HSE predicts that Sc2TiNbGe2 (space group P-4m2) has a density of states within about 0.2 eV of the Fermi energy of 0.513 states/eV per atom.